DFT results

[rSCAN] CsCl-type cobalt monosilicide, uniaxial strain ε = +1.6% along [001] (remark: doubtful: the average over energy may be far from the value at the Fermi level itself, and can even change the other way): near-Fermi-level density of states (DOS, window half-width ≈ 0.2 eV) = 0.499 states/eV per atom
[AM05] Co1 Fe4 Ni3 in P4/mmm, tetragonal: near-Fermi-level density of states (DOS, window half-width ≈ 0.2 eV) = 0.863 states/eV per atom, spin polarization near EF = -38.92 %, maximum site-projected spin moment = 2.558 μ_B